Simulation summary

the aqueous cleavage of the Si-O bond of Si(C(CH3)3)(OH)2-OSiH3 (a cluster model of a low-k film or a silane's monolayer) by HF with H3O⁺, 3 further explicit waters, etchant at 1 mol/L, its parts already together, associative path by ωB97M-V/C-PCM//B3LYP-D4 (remark: this method missed its lab check) -> Gibbs energy of the reactant complex relative to the separated reactants (25 °C) 19.7 kJ/mol, Gibbs energy of the first transition state relative to the separated reactants (Si-F forms and 3 H transfers, 25 °C) 74.6 kJ/mol, Gibbs energy of the first intermediate relative to the separated reactants (adduct, 25 °C) 34.8 kJ/mol, Gibbs energy of the second transition state relative to the separated reactants (H transfer, 25 °C) 71.5 kJ/mol, Gibbs energy of the second intermediate relative to the separated reactants (adduct, 25 °C) 53.4 kJ/mol, Gibbs energy of the third intermediate relative to the separated reactants (adduct, 25 °C) 50.2 kJ/mol
6-cation-layer free-standing (0001) slab of hexagonal wurtzite ZnO (P63mc), 2×2 cell, with 4 × (Cl⁻ added on the positive face and H⁺ added on the negative face) per 36 Å² cell by r²SCAN+rVV10 (remark: not checked against measurements; some molecules are loosely bound and turn easily; sensitive to the arrangement of H; the k-mesh can miss a band edge) -> electron affinity (from the bulk band edge, polarization's positive face) 6.16 eV, electron affinity (from the bulk band edge, polarization's negative face) 3.02 eV
Co [P63/mmc], randomly placed interstitial B atoms, 3.1 per 100 lattice sites, begun with parallel moments, atoms at rest, averaged over directions, two spin channels in parallel by PBEsol + Kubo-Greenwood (remark: not checked against measurements; the extrapolation to zero broadening is over 20% unsure; spin mixing could raise it; functionals differ widely on it) -> residual resistivity 9.7 μΩ cm, residual resistivity per defect concentration 3.1 μΩ cm per % of sites
strontium-doped Hf<sub>0.5</sub>Zr<sub>0.5</sub>O<sub>2</sub>, monoclinic P21/c polymorph, 6.25% cation-site substitution, 3.12% of O sites vacant as compensation, clamped to the polar phase's (111) plane at 0% biaxial strain, in its own lowest orientation, one quasi-random Hf15Zr15Sr2O62 cell by HSE06 on r²SCAN+rVV10 geometries (remark: not checked against measurements; the monoclinic phase is strongly distorted) -> highest filled level relative to the polar Pca21 film's (aligned at the anions) -0.03 eV, lowest empty level relative to the polar Pca21 film's (aligned at the anions) 0.04 eV
the reaction CH3C(O)2CHC(CH2)O* + O* → CH3C(O)2CC(CH2)O* + OH* on Mo(111) by harmonic transition-state theory on r²SCAN+rVV10//rev-vdW-DF2 (remark: the same calculation in rev-vdW-DF2 missed its lab check on barriers) -> log10 of the forward rate constant in s⁻¹ (200 °C, per site at unit coverages) -3.2, log10 of the forward rate constant in s⁻¹ (300 °C, per site at unit coverages) -0.4, log10 of the forward rate constant in s⁻¹ (400 °C, per site at unit coverages) 1.7, log10 of the backward rate constant in s⁻¹ (300 °C, per site at unit coverages) 2.4
(2×1)-reconstructed bare diamond(100) surface with unbuckled dimers, C atom (in CH3; bonded to 3 H, and to C of the surface) of reacted SiMe3(NMe2) (split into C4H12NSi (on C) and CH3 (on C)), coverage 0.99 per nm² by PBEsol ΔSCF on r²SCAN+rVV10 geometries (remark: its lab check passed, but had no case like this; other products may be lower) -> core-level C 1s binding energy (from the vacuum level of the adsorbate-free surface, calibrated to one measured line) 289.82 eV, core-level C 1s binding-energy shift (relative to the substrate's own line) -1.24 eV
MoP [P-6m2], Zn migration by the vacancy mechanism, on P's site, paired with a vacancy of P by optB86b-vdW on r²SCAN geometries (remark: the same calculation in r2SCAN missed its lab check) -> activation energy of diffusion at a fixed vacancy concentration 1.94 eV
bare Rh(111) surface, band of the umbrella of CH3 bonded to N (2 modes per cell) at the reacting site before the step NMe2* + H* → HNMe2 (earlier: HNMe2 dissociates at a bond to H), 1.0 nm² cell by rev-vdW-DF2 (remark: such values missed their lab check in r2SCAN+rVV10) -> harmonic wavenumber (intensity-weighted mean) 1396 cm-1
OH⁻ attack on an AlF<sub>2</sub>(H<sub>2</sub>O)-OAl(OH)<sub>2</sub>(H<sub>2</sub>O) cluster representing Al<sub>2</sub>O<sub>3</sub> with Al–O bond rupture in aqueous medium, 3 further explicit waters, etchant at 1 mol/L, hydrolysis by PBE0-D3(BJ)/SMD//B3LYP-D4 (remark: this method missed its lab check; the change with temperature is unreliable; the metal has fewer neighbors than in many solids, so may react far more easily than its film; the metal may hold too few waters; ωB97M-V's barriers on metals are below measured ones; forms with a further bridge, which can be much lower, were left out) -> log10 of the Eyring rate per bond in s⁻¹ (80 °C, 1 mol/L of etchant) 11.4
ferroelectric orthorhombic hafnium oxide, N<sub>O</sub> defect, on the O site with 4 Hf neighbours at a mean 2.18 Å, net spin 0 μB at charge +5 and 1 μB at charge +4, in a metastable form at charge +4 by r2SCAN (remark: it has rearranged away from the named sites; one charge is never the lowest (negative U); an unsure charge correction; a lower structure may be missing) -> mass-weighted displacement ΔQ between the charge states (+5/+4) 9.12 amu^½ Å, largest displacement of an atom between the charge states (+5/+4) 1.13 Å
In<sub>2</sub>O<sub>3</sub> in the amorphous state, O atom (bonded to 3 In; 2.75 Å from the defect) at an O vacancy with one H 3.3 Å away (charge -1; as H on metal; the missing O was bonded to 3 In; the metals nearest to the vacant site are In at 1.4 Å, In at 1.9 Å, In at 2.3 Å, In at 3.1 Å and In at 3.8 Å) by HSE06 on r²SCAN geometries (remark: such values missed their lab check; a learned potential made the glass; metals trap two of the electrons, and in HSE06 such forms are almost never as stable as charge +1) -> quadrupole coupling C_Q of ¹⁷O 4.47 MHz
the gas-phase oxidative addition Rh(EtCp)(CO) + CH3CH2I → Rh(C2H5)(EtCp)I(CO) by transition-state theory with Eckart tunneling on ωB97M-V//ωB97X-D3(BJ) (remark: this method missed its lab check on rates; overstated, as the saddle lies below the reactants; may be far slower at low pressure; backside and radical paths weren't searched) -> log10 of the rate constant in cm³ molecule⁻¹ s⁻¹ (100 °C, high-pressure limit) -14.6, log10 of the rate constant in cm³ molecule⁻¹ s⁻¹ (200 °C, high-pressure limit) -14.8, log10 of the rate constant in cm³ molecule⁻¹ s⁻¹ (300 °C, high-pressure limit) -15.0, log10 of the rate constant in cm³ molecule⁻¹ s⁻¹ (400 °C, high-pressure limit) -15.1
β-Si3N4(0001) with 6.0 NH2 and 6.0 NH per nm², etch step (*N)2(*NH)TiF + HF(g) + H2O(g) → (*N)2TiF2···*NH2 + H2O(g) (HF adding across the Ti-N back bond (to *NH), with H2O as the proton's relay; Ti in place of the reacting Si atom), 1.50 nm² cell by HSE06-D3(BJ)//r²SCAN+rVV10 with a CCSD(T) cluster correction (remark: not checked against measurements) -> co-adsorption energy of both molecules before reaction (negative if bound) -1.39 eV
amorphous In-Ga oxide (In:Ga = 2:1), O atom (neighbours Ga at 1.87 Å (which has 4 O), Ga at 1.92 Å (5 O), In at 2.10 Å (6 O); 2.48 Å from the defect) at an O vacancy (charge +2; the missing O was bonded to 1 In and 2 Ga; nearest metals Ga at 2.1 Å, In at 2.2 Å, Ga at 2.6 Å, Ga at 2.8 Å and In at 3.6 Å), 1 eV broadening, energy scale calibrated to ZnO's measured peak by r²SCAN with half a core hole (remark: such values missed their lab check; a learned potential made the glass; includes a lasting rearrangement of the glass) -> onset of the O K-edge absorption (where the cross-section reaches 0.25 Mb) 532.18 eV, centroid of the O K-edge absorption (over 528 to 548 eV) 539.06 eV, peak energy of the O K-edge absorption (1st of 4 peaks) 534.6 eV, peak energy of the O K-edge absorption (2nd of 4 peaks) 538.7 eV, peak energy of the O K-edge absorption (3rd of 4 peaks) 542.0 eV, peak energy of the O K-edge absorption (4th of 4 peaks) 547.1 eV
Al adatom on Cu(110) by PBEsol (remark: the same calculation in r2SCAN+rVV10 missed its lab check on barriers) -> hopping diffusion barrier in the easiest direction 0.232 eV, hopping diffusion barrier in the second easiest direction 1.142 eV, barrier for exchange with a surface atom 0.233 eV
reaction Ir(acac)(CO)2* + O* → Ir(acac)(CO)* + CO2* on Ir(111) precovered with 7.4 O per nm², 1.61 nm² cell, acac: acetylacetonate by rev-vdW-DF2 (remark: the barrier may be too low, as DFT didn't follow the whole path) -> Ir-C distance in the transition state (breaking bond) 3.05 Å, C-O distance in the transition state (forming bond) 1.90 Å, magnitude of the transition state's imaginary frequency (rigid slab) 386 cm-1, net Bader charge on the adsorbate in the transition state -0.32 e, zero-point correction to the forward barrier -0.05 eV